r2SCAN on HSE06 geometries gives B on Si's site next to interstitial Cu in alpha-quartz SiO2 (P3221) (charge -1, spin 1/2, about C2 symmetry, nucleus: O with 2 Si at 1.61 to 1.62 Å, 4.61 Å from the atom with the most spin, mean of 2 alike) (remark: this charge is never the stable one) a quadrupole coupling eQVzz/h of ¹⁷O of -4.62 MHz and a net spin on the atom (in its Voronoi cell) of 0.007 electrons.

CCSD(T)//ωB97X-D3(BJ) predicts that MoCl₅ + SiH(CH₃)₃ → MoHCl₄ + SiCl(CH₃)₃ (gas-phase ligand exchange) (remark: not checked against measurements) has a reaction enthalpy at 298 K of -56.8 kJ/mol.

r2SCAN on r2SCAN+rVV10 geometries gives a surface Ru atom (bonded to H and 9 Ru, and to B of the adsorbate; 0.1 Å above the adsorbate-free surface's top heavy atom; one of 3 alike) beside reacted B2H6 (split into B2H5 (on Ru) and H (on Ru)) on uncovered (0001) face of ruthenium (θ = 0.99 nm⁻²) (remark: other products may be lower) a Bader charge of Ru (ground state) of 0.04 e and a Bader charge of Ru (with the core hole, counting its charge) of -0.25 e.

PBEsol gives the band of the bend of CH bonded to two C and Hf (mixed with the C-C stretch of CH bonded to two C and Hf; the 2nd highest in wavenumber of 5 such; 2 modes per cell) at the reacting site after the step N-H* + HfCp(NMe2)3 → N-Hf(C5H5)(NMe2)2* + HNMe2 on β-Si₃N₄(0001) with surface densities of 6.0 nm⁻² for NH₂ and 6.0 nm⁻² for NH (computational cell 1.5 nm² in area) (remark: not checked against measurements; the product may have lower forms) an infrared intensity (per cell, field normal to the surface) of 0.1 km/mol.

r2SCAN+rVV10 gives single Cu atom on free-standing monolayer 1H-MoSe₂ with a V_MoSe3 vacancy complex (one Mo and three neighbouring Se, cut from the upper face) (remark: this method missed its lab check) a binding energy (at its deepest site, against the free atom, positive if bound) of 4.09 eV, an energy relative to the free atom (at the transition state for passing through) of -4.00 eV, an energy relative to bulk Cu (at its deepest site) of 0.05 eV, an energy relative to bulk Cu (at the transition state for passing through) of 0.13 eV, an energy relative to an adatom on the pristine sheet (at its deepest site) of -2.47 eV and an energy relative to an adatom on the pristine sheet (at the transition state for passing through) of -2.38 eV.

LAK on r2SCAN geometries predicts that an H atom (neighbours Zn at 1.67 Å (which has 3 O), Ga at 2.07 Å (5 O), In at 2.26 Å (4 O); nearest O at 2.46 and 2.69 Å) at an O vacancy holding one H (charge -1; as H on metal; the missing O was bonded to 2 In, 1 Ga and 1 Zn; nearest metals Zn at 1.6 Å, Ga at 2.2 Å, In at 2.4 Å, Ga at 3.1 Å and In at 3.3 Å) in amorphous InGaZnO₄ (a-InGaZnO₄) (remark: such values missed their lab check, which had only other elements; a learned potential made the glass; metals trap two of the electrons, and in HSE06 such forms are almost never as stable as charge +1) has a quadrupole coupling C_Q of ²H of 0.053 MHz and a field-gradient asymmetry η of 0.46.

rev-vdW-DF2 predicts that Al₃Sc(111) slab with Al/Sc termination and a CH₃ adsorbate layer (slab area 1.16 × 10⁻¹⁴ cm² per cell) (remark: at best metastable in rev-vdW-DF2; a forced packing, past saturation) has a work function (11.2 per nm²) of 3.60 eV and a mean Bader charge per adsorbate (11.2 per nm²) of -0.73 e.

ωB97X-D3(BJ) gives gaseous HfCl4(NHMe2) (name: tetrachloro(dimethylamine)hafnium) a Hirshfeld charge on the Hf atom of 0.59 e, a least positive Hirshfeld charge on one Cl atom of -0.22 e, a most positive Hirshfeld charge on one Cl atom of -0.20 e and a Hirshfeld charge on the dimethylamine ligand of 0.23 e.

harmonic transition-state theory on RPBE//rev-vdW-DF2 gives the surface reaction CH₃CHCHC_ads → CH₂CHCHC_ads + H_ads on single-crystal Ni(111) a log10 of the forward rate constant in s⁻¹ (200 °C) of 7.0, a log10 of the forward rate constant in s⁻¹ (300 °C) of 8.0, a log10 of the forward rate constant in s⁻¹ (400 °C) of 8.7 and a log10 of the backward rate constant in s⁻¹ (300 °C, per site at unit coverages) of 7.0.

ωB97M-V//ωB97X-D3(BJ) predicts that the gas-phase silylation SiH2Cl2 + SiH2Cl2 → SiH2ClSiHCl2 + HCl has a Eckart tunneling factor at the highest transition state (100 °C) of 2.1, a Eckart tunneling factor at the highest transition state (200 °C) of 1.5, a Eckart tunneling factor at the highest transition state (300 °C) of 1.3 and a Eckart tunneling factor at the highest transition state (400 °C) of 1.2.

HSE06 on r2SCAN geometries predicts that a Zn atom (bonded to 5 O at 2.03 to 2.12 Å) in amorphous oxide of In and Zn in the atomic ratio 1:5 (sample 1, generated by quenching, no defect introduced) (remark: such values missed their lab check; a learned potential made the glass) has a quadrupole coupling C_Q of ⁶⁷Zn of 10.3 MHz.

PBEsol predicts that tetragonal (P42/nmc) HfO2 with La on 12.5% of the cation sites and compensating vacancies on 3.12% of the O sites (clamped to the polar phase's (001) plane at -2% biaxial strain, in its own lowest orientation, one quasi-random Hf28La4O62 cell) (remark: not checked against measurements; the tetragonal cell is distorted, and is tetragonal only on average) has a shortest edge of the pseudocubic cell of 4.989 Å, a middle edge of the pseudocubic cell of 5.156 Å and a longest edge of the pseudocubic cell of 5.242 Å.

r²SCAN predicts that Ga-doped polar orthorhombic ZrO₂ (Pca2₁) with Ga on 6.25% of cation sites and charge-compensating vacancies on 1.56% of O sites ((001) layer biaxially strained by -1%, one Zr₃₀Ga₂O₆₃ quasirandom cell, no configurational averaging) (remark: not checked against measurements) has a lattice constant a of 5.228 Å, a lattice constant b of 5.011 Å and a lattice constant c of 5.121 Å.

r²SCAN gives Os on Cu's site at the intrinsic stacking fault on (111) in copper (Cu) (Fm-3m, No. 225) (remark: not checked against measurements) a segregation energy (on the site nearest the fault plane, negative if bound) of 0.044 eV and a segregation energy (on the lowest site near the fault, negative if bound) of -0.018 eV.

vdW-DF2 gives ZnMe2 adsorbed on Ir(111), with a quarter layer of O in fcc hollows (2×2) (coverage 0.98 per nm², reacted: split into ZnCH3 (on Ir) and CH3 (on Ir), 1 Zn-C bond opened) a shortest bond from adsorbate C to surface Ir of 2.17 Å.

rev-vdW-DF2 on r2SCAN+rVV10 geometries predicts that the reaction Si-H + H2S → Si-SH + H2 of one molecule with one Si-H bond in amorphous SiCN:H with a hydrogen content of 39 at.% (simulation cell Si₃₆N₂₂C₂₈H₅₄) (attack at Si with 1 H, 1 N and 2 C nearest neighbors, breaking a typical 1.5 Å bond to H, itself attached to 1 Si) (remark: barely checked against measurements; the glass is a bond-switching model; probably about 0.2 eV too low, to judge by coupled cluster on molecules) has a transition-state energy (relative to the free gas and the empty glass) of 1.63 eV and an activation barrier (from the molecule's lowest state beside the bond) of 2.09 eV.

rev-vdW-DF2 gives Ti₅Si₃(0001) slab with Si/Ti termination and an OH adsorbate layer (slab area 1.44 × 10⁻¹⁴ cm² per cell) (remark: the program warned about an electronic state) a work function (0.7 per nm²) of 4.19 eV, a mean Bader charge per adsorbate (0.7 per nm²) of -0.72 e and a work function (2.8 per nm²) of 3.69 eV.

DD-r2SCAN gives a sulfur atom occupying a silicon lattice site in 4H-carborundum (lowest-energy configuration for each charge state) (remark: not checked against measurements) a lowest principal value of the elastic dipole (positive if it expands the crystal) (charge +2, Fermi level at the valence band top) of -10.7 eV, a middle principal value of the elastic dipole (positive if it expands the crystal) (charge +2, Fermi level at the valence band top) of -1.8 eV and a highest principal value of the elastic dipole (positive if it expands the crystal) (charge +2, Fermi level at the valence band top) of -1.8 eV.

RPBE//rev-vdW-DF2 predicts that H2O adsorbed on Al-terminated Al3Ti(110) (remark: the same calculation in rev-vdW-DF2 missed its lab check on binding energies) has a harmonic free energy of adsorption at 10 Pa (200 °C) of 0.85 eV, a harmonic free energy of adsorption at 10 Pa (300 °C) of 1.06 eV and a harmonic free energy of adsorption at 10 Pa (400 °C) of 1.26 eV.

RPBE//rev-vdW-DF2 predicts that the surface reaction SiClF₃* → SiClF₂* + F* on the Si-terminated IrSi(011) surface (axes b < a < c) has an energy of the transition state relative to the gas-phase reactant of 1.18 eV.

r2SCAN+rVV10 predicts that an inhibitor layer of (dimethylamino)trimethylsilane (bound by SiMe3(NMe2) + H* → SiC3H9* + C2H7N) on La₂O₃(0001) (hexagonal, hydroxylated, 10.0 OH/nm²) (lateral cell area 1.20 nm², 0.8 molecules per square nanometre) (remark: the slab has a lower form; this layer may not form) has a fraction of the surface covered by the molecules' van der Waals spheres of 0.27, a diameter of the widest opening of 6.5 Å and a mean height of the molecules' top atoms above the surface of 3.5 Å.

transition-state theory on ωB97M-V//PBE0-D3(BJ) predicts that the gas-phase reaction Ge(nPr)Cl3 → GeHCl3 + propene (remark: not checked against measurements) has a log10 of the high-pressure rate constant in s⁻¹ (200 °C) of -23.4, a log10 of the high-pressure rate constant in s⁻¹ (300 °C) of -17.0 and a log10 of the high-pressure rate constant in s⁻¹ (400 °C) of -12.4.

one-shot HSE06 on r2SCAN+rVV10 orbitals and geometries gives a free-standing (111) film of 5 cation layers cut from monoclinic (P21/c) Hf0.5Zr0.5O2 (Hf and Zr in alternate planes, at +3% biaxial strain, bare) (remark: not checked against measurements) a surface energy (mean of both faces, relative to the equally strained crystal) of 1.4 J/m², an energy relative to the bulk monoclinic (P21/c) phase without strain of 505.7 meV per cation and an energy of the equally strained crystal that it was cut from relative to the bulk monoclinic (P21/c) phase without strain of 53.6 meV per cation.

r2SCAN+rVV10 predicts that single In atom on freestanding pristine monolayer 1H-MoSe₂ (remark: this method missed its lab check) has a binding energy (at its deepest site, against the free atom, positive if bound) of 1.21 eV, an energy relative to the free atom (at the transition state for passing through) of 3.64 eV, an energy relative to bulk In (at its deepest site) of 1.44 eV and an energy relative to bulk In (at the transition state for passing through) of 6.28 eV.